1. C5H15NO6P2 in P-1: r²SCAN+rVV10 energy separation between the two highest valence bands 0.10 eV
2. ScWO4 in Cmmm: HSE06 computed Eg^dir 2.03 eV
3. Cr4Ir5Zn in P4/mmm: r2SCAN mean Bader charge on chromium atoms 0.98 e, mean Bader charge on iridium atoms -0.89 e, mean Bader charge on zinc atoms 0.50 e
4. Ti4GaC2Se in P-6m2: r2SCAN small-sphere absorption in water over the 400–700 nm range 15 μm²/μm³, small-sphere absorption in water over the 700–1350 nm range 5.5 μm²/μm³
5. C7H6HgI2N2 in P21/c: r²SCAN+rVV10 shear modulus 4.3 GPa, Young's modulus 11.6 GPa, Poisson's ratio 0.34, D_calc 3.61 g/cc, bulk modulus (K) 11.9 GPa, elastic anisotropy (universal index) 3.4
6. Li2AuTl in F-43m: r2SCAN mean Bader charge on lithium atoms 0.87 e, mean Bader charge on gold atoms -1.30 e, mean Bader charge on thallium atoms -0.44 e
7. MnCo4Zn2 in Cmmm: r2SCAN net magnetization 1.40 T, P(EF) -55 %
8. TlMnNpSe3 in P21/m: r²SCAN+rVV10 hole mass along the b-axis 0.95 m_e, hole effective mass mh* at 4° to the [10−1] axis 17 m_e, hole effective mass mh* at 8° to the [101] axis 29 m_e
9. CaNi2As2 in I4/mmm: r2SCAN average Bader volume per Ca atom 13.2 Å³, average Bader volume per Ni atom 13.4 Å³, average Bader volume per As atom 20.9 Å³
10. Pt2AgAu in C2/m: r2SCAN intensity reflection coefficient at 450 nm 57 %, intensity reflection coefficient at 550 nm 62 %, intensity reflection coefficient at 633 nm 67 %, intensity reflection coefficient at 650 nm 68 %
11. spinel LiFeCr4O8: r²SCAN+U net magnetization 0.07 μB per atom [observed: Li0.5Fe0.5Cr2O4 (alloy, spinel, F-43m): saturation moment per atom = 0.0143 μB]
12. EuMoON2 in P1: r2SCAN Eu 5d electron count per atom (filled states) 1.0, centroid of the occupied Eu 5d PDOS (EF = 0) -4.46 eV, Eu 4f electron count per atom (filled states) 6.6, centroid of the occupied Eu 4f PDOS (EF = 0) -0.42 eV, Mo 4d electron count per atom (filled states) 3.8, centroid of the occupied Mo 4d PDOS (EF = 0) -5.28 eV